DFT-r2SCAN predicts that Y$_{4}$RhZn$_{3}$ (space group P4/mmm) has an optical reflectivity R at 450 nm of 44 %, an optical reflectivity R at 550 nm of 45 %, an optical reflectivity R at 633 nm of 52 % and an optical reflectivity R at 650 nm of 54 %.
DFT-r2SCAN gives TiPt6Zn5 (space group C2/m) a Ti 3d PDOS at E$_{F}$ (states/eV/Ti atom) of 0.74, a Pt 5d PDOS at E$_{F}$ (states/eV/Pt atom) of 0.13 and a Zn 3d PDOS at E$_{F}$ (states/eV/Zn atom) of 0.008.
r2SCAN+rVV10 predicts that C$_{21}$H$_{19}$N$_{3}$O$_{4}$ (space group P1) has a stiffness matrix element C$_{44}$ of 8.0 GPa, a stiffness matrix element C$_{55}$ of 7.7 GPa, a stiffness matrix element C$_{66}$ of 6.9 GPa, a stiffness matrix element C$_{14}$ of 0.0 GPa, a stiffness matrix element C$_{15}$ of 0.8 GPa and a stiffness matrix element C$_{16}$ of 0.5 GPa.
r2SCAN+rVV10 gives Ba$_{2}$InGaS$_{5}$ (space group Cmc2$_{1}$) a ratio of bulk modulus to shear modulus of 2.45, a speed of sound (longitudinal) of 4.06 km/s, a shear sound velocity of 2.09 km/s, an average acoustic velocity of 2.34 km/s, a θ$_{D}$ of 237 K and a minimum lattice thermal conductivity of 0.53 W/(m·K).
DFT-r2SCAN predicts that Sr2BeO3 (space group Cmce) has a hole effective mass along the a axis of 1.1 mₑ, a hole mass along the b-axis of 3.4 mₑ and a hole effective mass along the c axis of 6.9 mₑ.
r2SCAN+U+rVV10 gives RbAgCoBr$_{4}$ (space group P2$_{1}$/m) a number of electrons in occupied 4p states per Br atom of 5.6 and an occupied Br 4p band center relative to the valence band maximum of -2.04 eV.
r2SCAN+rVV10 predicts that SnN$_{2}$Te$_{2}$ (space group C2/m) has a L* (CIELAB colour) of 64, a CIE 1976 a* coordinate of -2, a b* value of -6 and a chroma (C*$_{ab}$) of 7.
DFT-r2SCAN gives Sr$_{9}$Tl$_{4}$H (space group I4/m) a formation energy per atom of -0.41 eV/atom.